Simulation summary

triclinic Fe4Li8O11 in P1 | r²SCAN+U | density ρ: 3.58 g/cm³ | decomposition energy ΔE_d (compound minus competing phases): 31 meV per atom
cubic Ga4GeS4 in Pa-3 | r2SCAN meta-GGA | density ρ: 4.17 g/cm³ | decomposition energy ΔE_d (compound minus competing phases): 8 meV per atom | energy of cohesion: 3.69 eV/atom
monoclinic ordered CdPbAs1.5P0.5(001) in C2 | r²SCAN+rVV10 | surface energy σ: 0.60 J/m^2
tetragonal ordered Ga0.5Al0.5Sb in P-4m2 | r²SCAN+rVV10 | bulk modulus B_0: 57 GPa
hexagonal ordered Zr0.25Ti0.75 in P6_3/mmc | r2SCAN meta-GGA | density ρ: 5.17 g/cm³ | decomposition energy ΔE_d (compound minus competing phases): 45 meV per atom | energy of cohesion: 4.89 eV/atom | D(E_F): 1.00 per eV per atom
rock-salt chromium(III) nitride | r2SCAN meta-GGA | shear modulus: 194 GPa | Young's modulus: 470 GPa; vs experiment: Young's modulus = 400 GPa (B1-NaCl)
tetragonal thorium oxide telluride (ThOTe) in P4/nmm | r²SCAN, on the structure from r²SCAN, of the electrons alone, at long wavelengths | n (r²SCAN): 2.857 | Δn (r2SCAN): 0.417
rhombohedral F6K4Mn(12-32) in R-3c | r²SCAN+U | surface energy σ: 0.40 J/m^2
trigonal As2O9Sr3Zn(01-12) in P-3m1 | r2SCAN meta-GGA | surface energy σ: 0.44 J/m^2
EuSnI4 in P21, (102) surface | r2SCAN meta-GGA (remark: perhaps lowered by a distortion) | surface energy σ: 0.12 J/m^2
Ba3In2O6 in I4/mmm, light: lamp, lifetime: 1, gap: G0W0, bands: semilocal | AMSET (on r²SCAN's bands) | electron mobility in the cell: 37.0 cm²/(V s) | hole mobility μ_p in the solar cell: 9.0 cm²/(V s)
CuCd2AlSe4 in I-42m | r2SCAN meta-GGA | shear modulus: 21 GPa | Young's modulus: 56 GPa
cubic ordered Hf0.25Ti0.75C in Pm-3m | r2SCAN meta-GGA | magnetic moment per atom: 0.00 μ_B/atom
skutterudite NiSb3 | r2SCAN meta-GGA | density ρ: 7.26 g/cm³ | decomposition energy ΔE_d (compound minus competing phases): 15 meV per atom | energy of cohesion: 3.20 eV/atom | D(E_F): 0.63 per eV per atom
rhombohedral GeMg3Rh3 in R-3m | r2SCAN meta-GGA (remark: the crystal is unstable) | reaction energy ΔE_r for decomposition yielding solid Mg: 0.02 eV per Mg atom
orthorhombic NTi4 in Cmmm | r²SCAN+DMFT at 600 K with a fixed double counting | relative DMFT spectral weight of the magnetic ions at the poorer gap edge (taken as 0 for no gap or a gap set by a wide band): 0.00 %
monoclinic Fe2O7Ti2 in C2/m | r²SCAN+U | V/N: 12.3 Å^3/atom
monoclinic AgNa5O4 in C2/m | r2SCAN meta-GGA | formation energy from the elements: -1.19 eV/atom
tetragonal Co4FeNi4(100) in I4/mmm | r2SCAN meta-GGA | surface energy σ: 2.54 J/m^2
monoclinic yttrium(III) oxide | G₀W₀@r²SCAN, before the exciton | computed E_g (G0W0, no excitonic correction): 6.25 eV
monoclinic CrF9Ti2 in C2 | r²SCAN+U | density ρ: 2.98 g/cm³ | decomposition energy ΔE_d (compound minus competing phases): 13 meV per atom
rhombohedral boron subarsenide (B6As) in R-3m | diffusion Monte Carlo on cohesion (with LDA's fixed nodes, against r²SCAN) | DMC correction to E_coh: -0.12 eV/atom
orthorhombic Mn2Rh in Cmcm | r2SCAN meta-GGA | bulk modulus B_0: 134 GPa
orthorhombic Nb5Ta in Cmmm | r2SCAN meta-GGA | shear modulus: 32 GPa | Young's modulus: 91 GPa